Calculated properties

| Compound | Space group | System | Method | Remark | Result | measured |
|---|---|---|---|---|---|---|
| intermetallic SrPd2Cd9 | I41/amd | - | r2SCAN | - | theoretical density 8.42 g/cc; signed distance to the hull of all other phases (positive above) -8 meV/atom; cohesive energy per atom 1.95 eV/atom; DOS(EF) 0.52 per eV per atom | - |
| TmNi4Cd | F-43m | - | r2SCAN | - | V/N 13.8 Å³ per atom | - |
| Ta2Co3Si | P63/mmc | (11-20) surface | r2SCAN | - | surface formation energy 2.77 J/m² | - |
| Ga2Cu2TeS3 | C2 | - | DD-r²SCANH with spin-orbit coupling | - | bandgap difference (lowest direct − fundamental, DD-r2SCANH) 0.00 eV | - |
| terbium (Tb) | R-3m | (0001) surface plane | r²SCAN+rVV10 | - | surface formation energy 1.25 J/m² | - |
| yttrium selenide (Y5Se7) | C2/m | - | PBEsol | - | heat of formation -1.91 eV/atom | - |
| barium calcium gallium oxide (BaCaGa4O8) | Imm2 | - | r2SCAN | - | theoretical density 4.96 g/cc; signed distance to the hull of all other phases (positive above) -8 meV/atom; cohesive energy per atom 5.16 eV/atom | - |
| hafnium niobium carbide (HfNbC2) | R-3m | - | r2SCAN | - | V/N 11.8 Å³ per atom | - |
| thulium indium antimonide (Tm10In3Sb3) | P-62m | - | r²SCAN+rVV10 | - | V/N 26.4 Å³ per atom | - |
| intermetallic CoBe4 | I4/m | - | OFR2 | - | net spin moment 0.00 Bohr magnetons per atom | - |
| calcium nickel silicide (Ca3Ni4Si4) | I-43m | (321) surface plane, no spin | r2SCAN | - | surface formation energy 1.40 J/m² | - |
| intermetallic ThCoSn | P-62m | - | r2SCAN | - | net spin moment 0.00 Bohr magnetons per atom | - |
| intermetallic Sc2Zr2Co2In5 | P2/m | - | r2SCAN | - | net spin moment 0.00 Bohr magnetons per atom | - |
| actinium oxide (Ac2O3) | P-3m1 | - | r2SCAN | - | calculated band-gap energy 4.08 eV | - |
| tin selenide (Sn3Se4) | R-3m | - | r2SCAN | - | shear modulus μ 11 GPa; Young's modulus E 29 GPa | - |
| Zn4Te3S | Pmn21 | - | r2SCAN | - | net spin moment 0.00 Bohr magnetons per atom | - |
| (010) K2GeAs2 surface | Ibam | - | r²SCAN+rVV10 | - | surface formation energy 0.27 J/m² | - |
| Fe7O20P4 | P-1 | gap: HSE06, wavelength: 589, thickness: 200 | r²SCAN+U with independent particles and HSE06's gap, where absorption reaches 1 per μm | - | photon energy at which the absorption coefficient reaches 1 μm⁻¹ 1.67 eV | - |
| (11-20) intermetallic Ba6PtAg surface | P-31c | - | r2SCAN | perhaps lowered by a distortion | surface formation energy 0.35 J/m² | - |
| yttrium scandate (YScO3) | Pnma | - | HSE06 | - | aa component of the lattice thermal conductivity tensor at 300 K (phonon Boltzmann equation, DFT-HSE06) 3.54 W/m·K; lattice thermal conductivity κb at 300 K from HSE06 BTE calculations 3.19 W/m·K; c-axis κl at T = 300 K obtained by solving the BTE at the HSE06 level 3.04 W/m·K; phonon MFP at 50% of cumulative κL at 300 K from the HSE06 Boltzmann transport equation 22.5 nm; average isotopically pure lattice thermal conductivity at 300 K (BTE, HSE06) 3.26 W/m·K; HSE06-BTE ratio of four-phonon to total scattering for heat-conducting modes at T = 300 K 17.0 % | YScO3 (cubic sesquioxide, Ia-3): thermal conductivity = 4.1 W/(m K) (single crystal, undoped) |
| intermetallic MgHfPd | P4/nmm | - | r²SCAN, from the optical spectrum | - | Drude plasma frequency 5.15 eV | - |
| lithium cadmium oxide (Li2CdO2) | P-3m1 | - | r2SCAN | - | V/N 10.1 Å³ per atom | - |
| Zn2Ge3O8 | P4332 | - | r²SCAN with the gap of HSE06, with independent particles | - | k_film(193 nm) 0.24; film refractive index at 193 nm 2.09 | - |
| Li4SrGa | Pmma | - | r2SCAN | the magnetic order is undecided | largest site-resolved magnetic moment 0.08 Bohr magnetons; magnetic polarization J 0.03 T; abs(P(EF)) 14 % | - |
| intermetallic Li2Cu7Zn3 | Fmmm | - | linear response in r²SCAN | - | electron-phonon mass enhancement parameter λ 0.24 | - |
| magnesium nickel oxide (MgNiO2) | P4/mmm | - | r²SCAN+U | without scattering by spins | r2SCAN+U phonon thermal conductivity in the a direction at 300 K from Boltzmann transport theory 44.95 W/m·K; lattice thermal conductivity along the b axis at 300 K (BTE, r2SCAN+U) 44.95 W/m·K; c-axis lattice thermal conductivity at 300 K from the Boltzmann transport equation with r2SCAN+U 43.15 W/m·K; largest principal value of the r2SCAN+U BTE lattice thermal conductivity tensor at 300 K 44.95 W/m·K; directionally averaged isotopically pure lattice thermal conductivity κ_lat at 300 K from the Boltzmann transport equation with r²SCAN+U 46.99 W/m·K | - |
| strontium platinum oxide (SrPtO3) | Cmcm | temperature: 300 | Boltzmann equation in the hybrid HSE06 | - | HSE06 lattice thermal conductivity κ_lat at 300 K, averaged over x, y and z 29.1 W/m·K; lattice thermal conductivity along the least conductive direction at 300 K (BTE, HSE06) 12.78 W/m·K; κph anisotropy ratio (max/min, 300 K, HSE06-BTE) 4.02; mean relative phonon linewidth at 300 K (BTE, HSE06) 0.65 %; coherence fraction κC/κL at 300 K (HSE06, BTE) 0.51 % | - |
| intermetallic Na10CaSn12 | I-43m | - | r²SCAN+rVV10 | - | shear modulus μ 12 GPa; Young's modulus E 32 GPa | - |
| sodium perrhenate (NaReO4) | I41/a | - | Boltzmann equation in r²SCAN | - | wave-like tunneling fraction of the lattice thermal conductivity at 300 K from the Boltzmann transport equation with r2SCAN 26.62 %; anisotropy factor κ_lat(max)/κ_lat(min) at T = 300 K from the BTE with the r2SCAN meta-GGA 1.09; lattice thermal conductivity along the least conductive direction at 300 K (BTE, r2SCAN) 0.85 W/m·K; r2SCAN BTE mode-averaged phonon linewidth normalized by frequency at 300 K 6.90 %; isotropic average of the lattice thermal conductivity at 300 K at the r2SCAN level 0.903 W/m·K | - |
| Bi12HfO20 | I23 | - | r²SCANh | - | static relative permittivity 50.7 | - |
| platinum antimonide (Pt7Sb) | Fm-3m | - | r2SCAN | - | heat of formation -0.10 eV/atom | - |
| MgGaF5 | P1 | (11-4) surface | r2SCAN | - | surface formation energy 0.53 J/m² | - |